Computed values

PBEsol predicts that SnSiC2 [P3m1] (P3m1 ordering, 12% unlike pairs) has a mass density of 5.421 g/cc, an average nearest-neighbor distance ⟨dNN⟩ of 1.984 Å, a lattice parameter along the a axis of 3.322 Å and a cell length c of 21.90 Å.
LDA gives Co4InGa [P-6m2] a mass density of 9.761 g/cc, an average nearest-neighbor distance ⟨dNN⟩ of 2.357 Å, a lattice parameter along the a axis of 4.116 Å, a cell length c of 4.873 Å and an avg. 1NN shell distance (Co site) of 2.598 Å.
PBEsol predicts that WRu [Fd-3m] has a mass density of 16.22 g/cc, an average nearest-neighbor distance ⟨dNN⟩ of 2.743 Å and a lattice parameter along the a axis of 7.757 Å.
PBEsol gives Ga3N2Sb [P3m1] a mass density of 6.214 g/cc, an average nearest-neighbor distance ⟨dNN⟩ of 2.078 Å, a lattice parameter along the a axis of 3.161 Å, a cell length c of 11.09 Å and an average distance from the N site to its 4 nearest neighbors of 1.949 Å.
rVV10 predicts that GeTe [P6_3mc] has a mass density of 4.652 g/cc, an average nearest-neighbor distance ⟨dNN⟩ of 2.830 Å, a lattice parameter along the a axis of 5.109 Å, a cell length c of 6.324 Å and a minimum nearest-neighbour distance for Ge of 2.830 Å. When GeTe (rhombohedral, R3m) is measured, the density is 6.19 g/cm³.
LDA gives Mn2OSe [I-4m2] (remark: not the ground state) a mass density of 6.992 g/cc, an average nearest-neighbor distance ⟨dNN⟩ of 2.098 Å, a lattice parameter along the a axis of 3.076 Å, a cell length c of 10.29 Å and an average distance from the Mn site to its 2 nearest neighbors of 1.937 Å.
LDA gives PbRu2SnO6 [P4/mmm] a mass density of 8.853 g/cc, an average nearest-neighbor distance ⟨dNN⟩ of 2.096 Å, a lattice parameter along the a axis of 3.892 Å, a cell length c of 7.728 Å and an average distance from the Ru site to its 6 nearest neighbors of 1.942 Å.
r2SCAN predicts that hcp La [P63/mmc] (started as hcp) has a mass density of 6.068 g/cc, an average nearest-neighbor distance ⟨dNN⟩ of 3.727 Å, a lattice parameter along the a axis of 3.823 Å, a cell length c of 6.006 Å and a minimum nearest-neighbour distance for La of 3.727 Å. Experiment gives La (dhcp, P63/mmc) a density of 6.146 g/cm³ (297 K).